Compound & Space group & Theory & Result \\
\hline
YFeCuGe$_{2}$ & I-4m2 & DFT-r2SCAN & nearest neighbours (Cu–Ge) 2.40 Å; nearest neighbours (Fe–Ge) 2.40 Å; nearest neighbours (Y–Ge) 3.14 Å \\
Hf$_{2}$PdPt$_{3}$ & Pmc2$_{1}$ & DFT-r2SCAN & nearest neighbours (Hf–Pt) 2.76 Å; nearest neighbours (Hf–Pd) 2.79 Å \\
Fe$_{3}$Ni$_{7}$Pd$_{2}$ & C2/m & DFT-r2SCAN & nearest neighbours (Fe–Ni) 2.42 Å; nearest neighbours (Ni–Pd) 2.54 Å \\
CsLiPaSe3 & Cmcm & r²SCAN+rVV10 & nearest neighbours (Li–Se) 2.53 Å; nearest neighbours (Pa–Se) 2.87 Å; nearest neighbours (Cs–Se) 3.62 Å \\
TiTaAl$_{2}$ & P4/mmm & DFT-r2SCAN & nearest neighbours (Al–Al) 2.82 Å; nearest neighbours (Ti–Ta) 2.82 Å \\
C$_{7}$H$_{5}$Cl$_{6}$OSb & P2$_{1}$/m & r²SCAN+rVV10 & nearest neighbours (H–C) 1.08 Å; nearest neighbours (C–O) 1.24 Å; nearest neighbours (C–C) 1.38 Å; nearest neighbours (C–Cl) 1.72 Å; nearest neighbours (Sb–O) 2.23 Å; nearest neighbours (Sb–Cl) 2.33 Å \\
La$_{3}$RuGe$_{2}$ & Pnma & DFT-r2SCAN & nearest neighbours (Ru–Ge) 2.62 Å; nearest neighbours (La–Ru) 2.63 Å; nearest neighbours (La–Ge) 3.01 Å \\
AlCrMoO$_{6}$ & P4$_{2}$nm & r²SCAN+U & nearest neighbours (Al–O) 1.88 Å; nearest neighbours (Mo–O) 1.89 Å; nearest neighbours (Cr–O) 1.95 Å \\
MgThN$_{2}$ & Pnma & DFT-r2SCAN & nearest neighbours (Mg–N) 2.16 Å; nearest neighbours (Th–N) 2.49 Å \\
VPd$_{6}$Zn & P4/mmm & DFT-r2SCAN & nearest neighbours (Pd–Pd) 2.71 Å; nearest neighbours (V–Pd) 2.71 Å; nearest neighbours (Pd–Zn) 2.74 Å \\
Ba$_{2}$CuF$_{6}$ & Cmce & DFT-r2SCAN & nearest neighbours (Cu–F) 1.88 Å; nearest neighbours (Ba–F) 2.60 Å \\
AgGaP2S6 & C2 & r²SCAN+rVV10 & nearest neighbours (P–S) 2.03 Å; nearest neighbours (Ga–S) 2.50 Å; nearest neighbours (Ag–S) 2.73 Å \\
Pd2PtBi4 & R-3m & DFT-r2SCAN & nearest neighbours (Pd–Pt) 2.79 Å; nearest neighbours (Pd–Bi) 2.80 Å; nearest neighbours (Pt–Bi) 2.90 Å \\
Rb$_{2}$MgNp$_{3}$O$_{12}$ & C2/m & r²SCAN+U & nearest neighbours (Np–O) 1.85 Å; nearest neighbours (Mg–O) 2.05 Å; nearest neighbours (Rb–O) 3.23 Å \\
MnCo3As4 & P2/m & DFT-r2SCAN & nearest neighbours (Co–As) 2.34 Å; nearest neighbours (Mn–As) 2.55 Å \\
Ca$_{2}$RhIr$_{3}$ & R-3m & DFT-r2SCAN & nearest neighbours (Ir–Ir) 2.64 Å; nearest neighbours (Rh–Ir) 2.68 Å; nearest neighbours (Ca–Rh) 3.10 Å \\
C$_{9}$H$_{6}$Br$_{3}$F$_{6}$N$_{3}$O$_{4}$S$_{2}$ & P-1 & r²SCAN+rVV10 & nearest neighbours (C–Br) 1.84 Å \\
CuMg$_{2}$F$_{6}$ & Cmce & DFT-r2SCAN & nearest neighbours (Cu–F) 1.90 Å; nearest neighbours (Mg–F) 1.94 Å \\
CaCuBi & P6$_{3}$/mmc & r²SCAN+rVV10 & nearest neighbours (Cu–Bi) 2.62 Å; nearest neighbours (Ca–Cu) 3.33 Å \\
BiAuO2 & P21/m & DFT-r2SCAN & nearest neighbours (Au–O) 2.02 Å; nearest neighbours (Bi–O) 2.18 Å \\
Ca$_{12}$Ni$_{6}$In & Im-3 & DFT-r2SCAN & nearest neighbours (Ni–Ni) 2.24 Å; nearest neighbours (Ca–Ni) 2.84 Å; nearest neighbours (Ca–In) 3.61 Å \\
HfTa$_{3}$V$_{8}$ & P3m1 & DFT-r2SCAN & nearest neighbours (V–V) 2.49 Å; nearest neighbours (Ta–V) 2.87 Å; nearest neighbours (Hf–V) 2.95 Å \\
Fr$_{2}$NiPo$_{2}$ & Immm & r²SCAN+rVV10 & nearest neighbours (Ni–Po) 2.64 Å; nearest neighbours (Fr–Po) 3.93 Å \\
CsKCuAs & P2$_{1}$/m & r²SCAN+rVV10 & nearest neighbours (Cu–As) 2.32 Å; nearest neighbours (K–As) 3.33 Å; nearest neighbours (Cs–Cu) 3.54 Å \\